gas-phase dissociation PCl2(SMe) → PCl(SMe) + Cl; B2GP-PLYP-D3(BJ)//ωB97X-D3(BJ) (remark: not checked against measurements); bond dissociation energy (BDE) at 0 K: 3.23 eV
M-phase (P21/c) HfO2 (100) film with 6 layers of metal ions and vacuum on both sides, with 3 H2O taken up on each face per 27 Å² cell; r2SCAN+rVV10 (remark: not checked against measurements; some molecules are loosely bound and turn easily; sensitive to the arrangement of H); mean cation q_Bader (cation layer 1 from the higher-E_vac face): 2.66 e; mean cation q_Bader (cation layer 2 from the higher-E_vac face): 2.66 e; mean cation q_Bader (cation layer 3 from the higher-E_vac face): 2.65 e; mean cation q_Bader (cation layer 4 from the higher-E_vac face): 2.65 e; mean cation q_Bader (cation layer 5 from the higher-E_vac face): 2.66 e; mean cation q_Bader (cation layer 6 from the higher-E_vac face): 2.66 e
C (Fd-3m), Ge on C's site next to O on C's site, in its lowest form at each charge; HSE06 hybrid DFT; lowest principal elastic dipole moment at charge 0 (positive sign: defect expands the lattice): 10.5 eV; second-largest principal component of the elastic dipole tensor for charge state 0 (positive if the defect expands the lattice): 33.1 eV; maximum eigenvalue of the elastic dipole tensor Pij for q = 0 (positive = expansive): 64.5 eV
β-Si3N4(0001) with 6.0 OH and 6.0 NH per nm², reaction N-H* + Mo(C6H6)2 → N-Mo(C6H6)(C6H6·H)*, 1.50 nm² cell, gas at 10 Pa; transition-state theory on rev-vdW-DF2//r2SCAN+rVV10 (remark: this method missed its lab check on sticking probabilities; a higher saddle may lie on the way; a lower path may exist; a structure isn't fully relaxed; from a constrained structure, not a true saddle; its electronic state is in doubt; the path runs on past a lower product; the path was followed in a higher electronic state; the product can fall back, so it assumes a further step that takes 1 s; the saddle may be that of another motion; the slab has a lower form; with estimated vibrations); log10(net TOF / s⁻¹) at 150 °C, without competing reactions: -39.1; log10(net TOF / s⁻¹) at 250 °C, without competing reactions: -34.2; log10(net TOF / s⁻¹) at 350 °C, without competing reactions: -30.9; log10(net TOF / s⁻¹) at 450 °C, without competing reactions: -28.5
gas-phase dissociative electron attachment e⁻ + SiH2(OEt)2 → SiH2(OEt)⁻ + OEt; ωB97M-V//ωB97X-D3(BJ) (remark: not checked against measurements; a structure keeps a stray imaginary mode); thermodynamic threshold energy at 0 K: 3.62 eV
erbium-doped tetragonal ZrO2 (space group P42/nmc) with Er on 18.8% of its cation sites and compensating vacancies on 4.69% of its O sites, stress-free, one quasi-random Zr26Er6O61 cell; HSE06 hybrid DFT (remark: the same calculation in r2SCAN+rVV10 missed its lab check; the tetragonal cell is distorted, and is tetragonal only on average; nearer to cubic than to tetragonal); direction-averaged clamped-strain static permittivity: 30.5; lowest principal clamped static permittivity ε^S: 28.0; intermediate principal value of the clamped static dielectric tensor: 30.6; largest principal static relative permittivity ε^S: 32.9
S + Br system (two neutral atoms in free space), lowest electronic state found, spin-unrestricted; scalar-relativistic r2SCAN; net number of unpaired spins at a separation of 1.1 Å: 1; net number of unpaired spins at a separation of 1.2 Å: 1; net number of unpaired spins at a separation of 1.3 Å: 1; net number of unpaired spins at a separation of 1.4 Å: 1; net number of unpaired spins at a separation of 1.5 Å: 1; net number of unpaired spins at a separation of 1.6 Å: 1
O_i in a-In-Ga-Zn-O (In:Ga:Zn = 5:1:3), at a site where it rests at charge 0 as a peroxide ion, with O bonded to Zn at 2.03 Å, In at 2.18 Å, In at 2.65 Å, and O bonded to In at 2.10 Å, In at 2.16 Å, Fermi level at the conduction band minimum, against ½O2; HSE06 hybrid DFT (remark: a learned potential made the glass; not checked against measurements, and a related check on crystals missed; one site in one model); formation energy of the defect in the 0 charge state: 1.15 eV; formation energy of the defect in the -2 charge state: -0.15 eV
MoSi2 (molybdenum disilicide) (I4/mmm), vacancy-assisted Al migration, on Si's site, paired with a vacancy of Si; RPBE on r2SCAN geometries (remark: the same calculation in r2SCAN missed its lab check; may not be converged with the cell's size); diffusion activation energy at constant vacancy concentration: 0.67 eV
gas-phase reaction BHI2 → BI + HI; transition-state theory on ωB97M-V//PBE0-D3(BJ) with Lindemann falloff (remark: this method missed its lab check on main-group rates; the saddle lies below the separated products); log10(k_uni/s⁻¹) at 300 °C, 100 Pa N2 buffer gas: -18.1
reaction in water in which HO2⁻ oxidizes the Ge-H bond of Ge(GeH3)2(SiH3)-H (a molecular model of SiGe), 3 further explicit waters, etchant at 1 mol/L, one-step oxidation; ωB97M-V/C-PCM//B3LYP-D4 (remark: this method missed its lab check; the change with temperature is unreliable; B3LYP-D4 and ωB97M-V disagree, so the saddle may be misplaced; probably too high, as this functional overestimates saddles with a long O-O bond; ωB97M-V's barriers for Ge and SiGe are far above those from measured etch rates); log₁₀(k_TST/s⁻¹) per bond (80 °C, [etchant] = 1 M): -8.3
Si substituting for Ru at the Σ7 (321)[-111] symmetric tilt grain boundary in CsCl-type RuAl, most stable site, one solute atom per 1.00 nm²; r2SCAN meta-GGA; shortest Si–Al interatomic distance involving the solute: 2.52 Å; shortest Si–Ru interatomic distance involving the solute: 2.53 Å; q_Bader of the Si solute: -0.92 e; volume of the Voronoi polyhedron around the Si solute: 13.2 Å3
a-InGaZnO4 obtained at a quenching rate of 3 K ps⁻¹, Ga atom (neighbours O at 1.81, 1.82 and 1.86 Å; H at 1.61 Å; nearest metal Zn at 2.98 Å; 1.61 Å from the defect) at an O vacancy holding one H (charge +1; as H on metal; the missing O was bonded to 2 Ga and 1 Zn; nearest metals Ga at 1.7 Å, Zn at 1.8 Å, Ga at 2.1 Å, Zn at 3.6 Å and In at 3.6 Å); HSE06 ΔSCF on r2SCAN geometries (remark: not checked against measurements; a learned potential made the glass; includes a lasting rearrangement of the glass; without the cell's charged background, about 0.2 eV higher per unit of positive charge); EB(Ga 2p) − ⟨EB(Ga 2p, defect-free film)⟩: -0.06 eV
Ce-doped polar orthorhombic Hf0.5Zr0.5O2 (Pca2₁) with Ce on 6.25% of cation sites, (001) film at 0% biaxial strain, one quasi-random Hf15Zr15Ce2O64 cell, uniform polarization reversal with the polar and spacer layers swapping roles; DFT (PBEsol) (remark: not checked against measurements); polarisation switching barrier: 49.3 meV per formula unit; energy of the switched state referenced to the as-built state, dopants staying on the same sites: -0.3 meV per formula unit; spontaneous polarisation along c, taken as half the switched charge: 51.5 μC cm⁻²
the transition state of the gas-phase oxygen transfer Ru(C6H6) + N2O → RuO(C6H6) + N2, singlet path; ωB97X-D3(BJ); modulus of the imaginary frequency ω‡: 118 cm⁻¹; Ru–N bond length for the shorter additional bond between the two reactants: 1.82 Å; Mayer bond order of the shorter additional Ru-N bond between the two reactants: 1.23; Ru···N separation in the longer of the additional bonds joining the reactants: 2.73 Å; Mayer BO (Ru-N, longer additional reactant–reactant bond): 0.19; Hirshfeld charge of the first reactant fragment: 0.54 e
wz-CoO(0001) with 5.7 bridging OH nm⁻², as a model of the native oxide on cobalt, tetrakis(dimethylamido)hafnium adsorbed on a full inhibitor layer of acetylacetone (enol) (bound by Hacac + OH* → C5H7O2* + H2O; 2.8 per nm²), 1.40 nm² cell, gas at 10 Pa; transition-state theory on HSE06-D3(BJ)//r2SCAN+rVV10 (remark: not checked against measurements; with estimated vibrations); log10(equilibrium coverage) of the molecularly adsorbed species at 250 °C, as a fraction of sites and with reactions neglected: -9.3
the reaction CF3C(O)CC(CF3)O* → CC(CF3)O* + CF3CO* on Ru(0001); rev-vdW-DF2 (remark: this method missed its lab check); activation barrier relative to the adsorbed reactant: 0.66 eV
gaseous MoO2I, name: iododioxomolybdenum; ωB97M-V without VV10//ωB97X-D3(BJ); μ: 2.17 D
gaseous Ga(OiPr)2, name: diisopropoxogallium; binary-encounter-Bethe (BEB) theory on Hartree-Fock orbitals with an ωB97M-V threshold (remark: not checked against measurements); total electron-impact ionization cross section at 8 eV: 0.0139 Å²; total electron-impact ionization cross section at 10 eV: 0.230 Å²; total electron-impact ionization cross section at 12 eV: 0.526 Å²; total electron-impact ionization cross section at 15 eV: 1.93 Å²; total electron-impact ionization cross section at 20 eV: 6.24 Å²; total electron-impact ionization cross section at 30 eV: 13.1 Å²
ZrO2 (polar orthorhombic Pca2₁) doped with Gd on 6.25% of the cation sublattice and charge-balanced by vacancies on 1.56% of O sites, (001) film at -2% biaxial strain, one quasi-random Zr30Gd2O63 cell; r2SCAN+rVV10; effective CN of Gd: 7.0; d_mean(Gd), bond length: 2.313 Å; effective CN of Zr: 6.7; d_mean(Zr), bond length: 2.128 Å; effective CN of O: 3.4; d_mean(O), bond length: 2.133 Å
wurtzite AlN (P63mc), C on N's site next to Ti on Al's site, in its lowest form at each charge; DD-r2SCAN (remark: not checked against measurements); P_min (q = +1, EF at VBM), lowest principal value of the elastic dipole tensor Pij (P > 0 for expansion): 7.9 eV; intermediate principal double-force moment of the defect (elastic dipole, positive = expansive), charge +1, Fermi level at the top of the valence band: 8.2 eV; P1 in the +1 charge state for EF = Ev (elastic dipole principal values ordered P1 ≥ P2 ≥ P3, positive for dilatation of the crystal): 8.2 eV
adsorbed layer of Ir atoms on Al/Ir-terminated IrAl(110), 1.02 nm² cell; rev-vdW-DF2 (remark: lies above a mixture of thinner and denser layers in rev-vdW-DF2); work function Φ at 3.9 nm⁻²: 5.13 eV; Bader net charge per adsorbed species (mean) at 3.9/nm²: -0.73 e; work function Φ at 5.9 nm⁻²: 5.21 eV; Bader net charge per adsorbed species (mean) at 5.9/nm²: -0.58 e; work function Φ at 7.8 nm⁻²: 5.41 eV; Bader net charge per adsorbed species (mean) at 7.8/nm²: -0.52 e
hydroxylated α-cristobalite SiO2(101) (single silanols, 4.9 OH/nm²), O atom (in C6H18HfMgN3O; bonded to Hf and Mg; accepting an H bond from O) of the adsorbed product of the step Mg-O-H* + Hf(NMe2)4 → Mg-O-Hf(NMe2)3* + HNMe2 (earlier: MgCp2 binds at O-H and loses Cp as CpH, then H2O replaces the grafted group's Cp with OH, releasing CpH), coverage 0.61 per nm²; HSE06 ΔSCF on r2SCAN+rVV10 geometries (remark: its lab check passed, but had no case like this; the product may have lower forms); O 1s core ionization energy (relative to the vacuum level of the surface with no adsorbate, calibrated using one experimental peak): 535.32 eV; oxygen 1s core-electron binding energy shift (ΔCEBE) from the same level in the substrate: -2.63 eV
In2O3 (Ia-3) with Ti on 6.25% of the In sites (1.9×10²¹ cm⁻³), periodic array of neutral dopants, site beside 6 O, at the undoped r2SCAN lattice, site symmetry 2, no spin-orbit coupling; LAK on r2SCAN geometries (remark: the same calculation in HSE06 missed its lab check; another form is close in energy, and other methods may prefer it; the mass is rough, as the band is strongly mixed); electron optical effective mass: 0.644 mₑ; unscreened plasma frequency: 2.02 eV
neutral hydrolysis of the Si–C bond of the SiC or SiCO model cluster Si(OH)3-CH2SiH3 in water, 1 further explicit water, in pure water, direct path with no adduct; r2SCAN-D4/SMD//B3LYP-D4 (remark: this method missed its lab check); activation free energy at 25 °C (largest rise from the reactants or any earlier minimum): 179.5 kJ mol⁻¹; log10 of the Eyring rate constant per bond (s⁻¹) in pure water at 25 °C: -18.6
dissociation of adsorbed Al(N(CH3)2)F into Al(N(CH3)2)* and F* on Al-terminated γ-TiAl(110); harmonic transition-state theory on rev-vdW-DF2 (remark: this method missed its lab check on barriers); base-10 logarithm of the forward reaction rate constant in s⁻¹ at 200 °C: 2.5; base-10 logarithm of the forward reaction rate constant in s⁻¹ at 300 °C: 4.3; base-10 logarithm of the forward reaction rate constant in s⁻¹ at 400 °C: 5.5; log10 of the backward rate constant in site⁻¹ s⁻¹ at 300 °C and unit coverages: 11.2
the gas-phase reaction MoO2(acac)2 → MoO2(acac) + acac, acac: acetylacetonate; a collision-limit estimate on PBE0-D3(BJ) with Lindemann falloff (remark: not checked against measurements); log10 of the upper-bound first-order rate constant (s⁻¹) at 300 °C under 100 Pa of N2: -5.8
Si(001)-(2×1):H at −3.0% in-plane strain, neutral Sb atom on Si's site, 2.22 nm² cell; r2SCAN+rVV10; mean length of the Sb atom's bonds to the host (in the top atomic layer, without that site's H): 2.61 Å
Si-terminated fluorite NiSi2(111) with an ordered adlayer of one H atom per primitive surface cell, cut with its top layer 0.78 Å above the next (Ni) layer, primitive surface cell; r2SCAN meta-GGA (remark: not checked against measurements; the layer's order was imposed; the layer has no moiré or disorder to scatter from); electron band-switching probability on reflection: 0.23
α-alumina (R-3c), H_i-Mg_Al pair, in its lowest form at each charge; r2SCAN meta-GGA (remark: the pair may not be bound; not checked against measurements); charge-state transition level (2−/0) referenced to the VBM: 5.16 eV; linear pressure coefficient of ε(0/-2) − E_VBM: 13 meV/GPa; d[EC − ε(0/-2)]/dP: 36 meV/GPa
Al2LuNi (Cmcm), r2SCAN structure, axes a < c < b; DFT (PBEsol); ballistic-limit conductance per cross-sectional area, current crossing the (001) plane: 0.330 ×10¹⁵ S/m²; ballistic-limit conductance per cross-sectional area, current crossing the (100) plane: 0.554 ×10¹⁵ S/m²; ballistic-limit conductance per cross-sectional area, current crossing the (010) plane: 0.379 ×10¹⁵ S/m²; ballistic-limit conductance per cross-sectional area, current crossing the (110) plane: 0.547 ×10¹⁵ S/m²; ballistic-limit conductance per cross-sectional area, current crossing the (101) plane: 0.509 ×10¹⁵ S/m²; ballistic-limit conductance per cross-sectional area, current crossing the (011) plane: 0.387 ×10¹⁵ S/m²
methyl-terminated OSG (SiCOH) with Me/Si ≈ 0.67 (Si27C18O45H54 cell), reaction Si-O + H2 → Si-H + H-O of one molecule with one Si-O bond, at one 1.61 Å bond picked as typical, with the attacked Si bonded to 4 O, and the leaving O to 2 Si at an angle of 145° to the bond; transition-state theory on r2SCAN+rVV10 (remark: not checked against measurements; the glass is a bond-switching model; may be several orders of magnitude too high; no tunnelling or back reaction); base-10 logarithm of the unimolecular rate constant in s⁻¹ for reaction of the pre-reactive complex at 25 °C: -37.9; log10 of the rate in s⁻¹, normalized per bond, at the equilibrium gas loading for 1 bar and 25 °C: -39.9